Simulation summary

compound  symmetry  system  functional  remark  result
gaseous ZrH⁻  -  anion of: zirconium monohydride  ωB97M-V//ωB97X-D3(BJ)  -  ground-state spin multiplicity 3
an N vacancy with added O near the interface of Si3N4 on Si(001)  -  0.1 Å into the Si from interface 1  r²SCAN  one site in one model; not checked against measurements  passivation reaction energy (negative if exothermic) exchanging atoms with O2 molecules (Fermi level at mid-gap of Si) -5.47 eV; passivation reaction energy (negative if exothermic) from H2O, releasing H2 (Fermi level at mid-gap of Si) -2.98 eV
transfer of N(CH₃)₂ from adsorbed Al(N(CH₃)₂)F to the Al-terminated γ-TiAl(110) surface to leave adsorbed AlF  -  -  harmonic transition-state theory on optB88-vdW//rev-vdW-DF2  the same calculation in rev-vdW-DF2 missed its lab check on barriers  log10 of the forward rate constant in s⁻¹ (200 °C) 4.1; log10 of the forward rate constant in s⁻¹ (300 °C) 5.7; log10 of the forward rate constant in s⁻¹ (400 °C) 6.8; log10 of the backward rate constant in s⁻¹ (300 °C, per site at unit coverages) 9.0
gas-phase reaction Ag(NEtMe) → Ag + NEtMe  -  -  ωB97M-V//PBE0-D3(BJ)  not checked against measurements  bond dissociation enthalpy at 298 K 122.7 kJ/mol; Gibbs energy of reaction at 298 K and 1 bar 84 kJ/mol; Gibbs energy of reaction at 500 K and 1 bar 58 kJ/mol; Gibbs energy of reaction at 700 K and 1 bar 33 kJ/mol
[Ru(C₂H₄NO₂)₂(H₂O)₂]⁺(aq)  -  octahedral, doublet, ligand bound by 2 amine N and 2 carboxyl O; ligand, in any protonation state: glycinate  ωB97M-V/SMD//B3LYP-D4 with no outer waters  -  intrinsic atomic orbital charge on Ru 1.28 e; mean intrinsic atomic orbital charge per glycinate ligand -0.35 e; mean intrinsic atomic orbital charge per water ligand 0.21 e; intrinsic atomic orbital charge on the most positive H 0.449 e; spin population on Ru 0.91
isolated neutral P–Bi diatomic system  -  lowest unrestricted SCF solution located  scalar-relativistic LDA  unlike r2SCAN's  net number of unpaired spins (0.45 Å apart) 2
GaN  -  (V_N–Si_Ga) defect complex, spin state with total moment 0 μB for defect charge +2 and 1 μB for defect charge +1  r²SCAN  the pair isn't bound at some charges; such barriers missed their lab check, and real ones can be far lower  Marcus capture barrier (electron capture at charge +2) 0.00 eV; classical capture barrier from the configuration-coordinate curves (hole capture at charge +1) 0.54 eV; Marcus capture barrier (hole capture at charge +1) 0.47 eV
wet-chemical oxidation of the silicon–germanium bond in Si(GeH₃)₃–GeH₃ (SiGe cluster model) by aqueous peracetic acid  -  extra explicit H2O: 3, etchant: 1 mol/L, mechanism: one-step oxidation  ωB97M-V/SMD//B3LYP-D4  this method missed its lab check; ωB97M-V's barriers for Ge and SiGe are far above those from measured etch rates  gas-phase electronic part of the Gibbs energy barrier at 25 °C 100.7 kJ/mol; continuum solvation part of the Gibbs energy barrier at 25 °C -24.5 kJ/mol; zero-point part of the Gibbs energy barrier at 25 °C -3.8 kJ/mol; thermal enthalpy part of the Gibbs energy barrier at 25 °C -0.5 kJ/mol; entropic (-TΔS) part of the Gibbs energy barrier at 25 °C 58.5 kJ/mol
bare (0001)-oriented cobalt surface  -  surface Co atom (bonded to 9 Co, and to F of the adsorbate; level with the adsorbate-free surface's top heavy atom; one of 6 alike) beside reacted NF3 (split into N (on Co) and 3 × F (on Co)), surface coverage 1.19 nm⁻²  r²SCAN+rVV10  other products may be lower  shortest bond length Co-Co 2.40 Å; longest bond length Co-Co 2.57 Å; bond length Co-F (to the adsorbate) 2.01 Å
hydroxyl-terminated monoclinic HfO₂(-111) with 2.3 terminal and 2.3 bridged OH per nm²  -  band of the bend of OH bonded to two Hf (the lower in wavenumber of 2 such; 3 modes per cell), 1.3 nm² supercell  PBEsol  not checked against measurements; rough, from few k-points  infrared intensity (per cell, summed over both in-plane directions) 470 km/mol
LuSi  Cmcm, no. 63  Lu excess of 0.2 at.%  RPBE + transition-state theory with r²SCAN vibrations  the same calculation in r2SCAN missed its lab check on diffusion in compounds; a lower path may exist  Arrhenius activation energy at 300 °C of the net-transport (not tracer) diffusivity of Lu (along c) 2.05 eV; log10 of the net-transport (not tracer) diffusivity of Lu in cm²/s at 100 °C (along c) -32.2; log10 of the net-transport (not tracer) diffusivity of Lu in cm²/s at 300 °C (along c) -22.4; log10 of the net-transport (not tracer) diffusivity of Lu in cm²/s at 400 °C (along c) -19.8
OH-terminated α-cristobalite SiO₂(101) bearing 4.9 single Si–OH groups per square nanometer  -  Cl atom (in CHCl3MoO2; bonded to Mo; Cl-Mo 2.29 Å; one of 2 alike) of the adsorbed product of the step O-MoCl4* + HCOOH → O-MoCl3(O2CH)* + HCl (earlier: MoCl5 binds at O-H and loses Cl as HCl), surface coverage 0.61 nm⁻²  r²SCAN ΔSCF on r²SCAN+rVV10 geometries  not checked against measurements; the product may have lower forms  core-level Cl 2p3/2 binding-energy shift (relative to Cl bonded to H in gaseous HCl) -2.55 eV; initial-state part of the Cl 2p3/2 shift (relative to Cl bonded to H in gaseous HCl) 0.13 eV; final-state (screening) part of the Cl 2p3/2 shift (relative to Cl bonded to H in gaseous HCl) -2.68 eV
the aqueous equilibrium [MnF3(H2O)3]⁻ ⇌ [MnF3(OH)]²⁻ + 2 H2O + H⁺  -  -  LC-ωPBE-D3(BJ)/SMD//B3LYP-D4 with no outer waters and a literature proton hydration energy  the same calculation in ωB97M-V/SMD missed its lab check; the method's mean absolute error on like measurements is 4.1 log units  pKa at 25 °C 10.6
amorphous indium zinc oxide with an atomic In:Zn ratio of 1:5  -  Zn atom (bonded to 4 O; 3.92 Å from the defect) at an O vacancy (charge +2; the missing O was bonded to 4 Zn; nearest metals Zn at 2.1 Å, Zn at 2.5 Å, Zn at 2.6 Å, Zn at 2.7 Å and Zn at 3.7 Å)  r²SCAN  not checked against measurements; a learned potential made the glass; includes a lasting rearrangement of the glass; without the cell's charged background, about 0.2 eV higher per unit of positive charge; with the core hole its sign may differ  initial-state Zn 1s binding-energy shift (relative to its element's mean in the defect-free film) 0.08 eV; initial-state Zn 1s binding-energy shift (relative to the same atom without the defect) -0.12 eV
Au₃Li  Pm-3m, no. 221  -  PBEsol + Boltzmann transport with electron-phonon scattering  the same calculation in r2SCAN missed its lab check  phonon-limited resistivity at 295 K 7.62 μΩ cm; electron mean free path at 295 K, as ρλ over the phonon-limited resistivity 17.3 nm
SF₆ on an initially clean (110) surface of RuAl  -  coverage 1.00 per nm², reacted: split into SF3 (on Ru), 2 × F (on Al and Ru) and F (on Al), 3 S-F bonds opened  r²SCAN+rVV10  this method missed its lab check; other products may be lower  reactive adsorption energy from the gas (negative if exothermic) -5.84 eV
amorphous indium gallium oxide with an atomic In:Ga ratio of 3:1  -  In atom (bonded to 5 O and 1 H; to 6 O without the defect; 2.00 Å from the defect) at an O vacancy holding two H (charge +2; as one H on metal and a hydroxyl; the missing O was bonded to 3 In; nearest metals In at 1.8 Å, In at 2.2 Å, In at 2.3 Å, In at 3.7 Å and In at 3.7 Å)  r²SCAN  not checked against measurements; a learned potential made the glass; without the cell's charged background, about 0.2 eV higher per unit of positive charge; with the core hole its sign may differ  initial-state In 1s binding-energy shift (relative to its element's mean in the defect-free film) 0.46 eV; initial-state In 1s binding-energy shift (relative to the same atom without the defect) 0.63 eV
gas-phase reaction IrCp(chd) → Ir(chd) + Cp  -  chd: 1,3-cyclohexadiene  ωB97M-V//PBE0-D3(BJ)  not checked against measurements  bond dissociation enthalpy at 298 K 534.1 kJ/mol; Gibbs energy of reaction at 298 K and 1 bar 469 kJ/mol; Gibbs energy of reaction at 500 K and 1 bar 424 kJ/mol; Gibbs energy of reaction at 700 K and 1 bar 379 kJ/mol
bare (111)-oriented rhodium surface  -  reacted SiH(NMe2)3 (split into C6H18N3Si (on Rh) and H (on Rh)), surface coverage 1.01 nm⁻²  r²SCAN on r²SCAN+rVV10 geometries  other products may be lower  work function with the adsorbate 3.51 eV
*CH₃CH(CH₃)NCHCNC(CH₂)CH₃ → *CH₃CH(CH₃)NCHCNC(CH₂)CH₂ + *H over Ni(111)  -  -  harmonic transition-state theory on RPBE//rev-vdW-DF2  -  log10 of the forward rate constant in s⁻¹ (200 °C) 6.9; log10 of the forward rate constant in s⁻¹ (300 °C) 7.9; log10 of the forward rate constant in s⁻¹ (400 °C) 8.7; log10 of the backward rate constant in s⁻¹ (300 °C, per site at unit coverages) 7.7
amorphous In-Zn oxide (In:Zn = 1:1)  -  Zn atom (bonded to 4 O at 1.91 to 2.06 Å), defect-free, quenched sample 3  HSE06 on r²SCAN geometries  such values missed their lab check; a learned potential made the glass  quadrupole coupling C_Q of ⁶⁷Zn -18.3 MHz
Mo (110), bare  -  reaction Mo(NtBu)2(NMe2)2 → Mo(NtBu)(NMe2)2* + NtBu* (Mo(NtBu)2(NMe2)2 = bis(tert-butylimido)bis(dimethylamido)molybdenum) at a full inhibitor layer of butanal (bound by butanal → C4H7O* + ½ H2; 5.9 per nm²), 1.54 nm² surface unit cell, gas-phase pressure of 10 Pa  transition-state theory on r²SCAN+rVV10  not checked against measurements; a structure isn't fully relaxed; a surface atom is drawn up, over an unknown barrier; from a constrained structure, not a true saddle; its electronic state is in doubt; the inhibitors move aside, over an unknown barrier; with estimated vibrations  log10 of the prefactor of the reaction from the adsorbed state in s⁻¹ (250 °C) 9.5; log10 of the rate constant of the reaction from the adsorbed state in s⁻¹ (250 °C) -48.3
interstitial N at the Al₃Sc(111)/Ti-terminated TiN(111) coincidence interface  -  most favourable interstitial site, a single solute atom per 0.87 nm², 1:4 in-plane cell ratio, misoriented by 0°, TiN strained -3.4%/-3.4%  r²SCAN  not checked against measurements; an idealized interface, with no sites tried inside the TiN  segregation energy from an interstitial site in bulk Al3Sc (negative if bound) -1.05 eV
beta-Si3N4  P63/m  C on N's site, charge 0, spin 1/2, on the N site with 3 Si at a mean 1.73 Å, about C3h symmetry, nucleus: N with 3 Si at 1.73 Å, 5.79 Å from the atom with the most spin, mean of 2 alike  r²SCAN on HSE06 geometries  in a test radical the isotropic part was over 25% off the all-electron value  isotropic ¹⁴N hyperfine coupling a 0.44 MHz; axial ¹⁴N hyperfine coupling b (A∥ = a + 2b) 0.24 MHz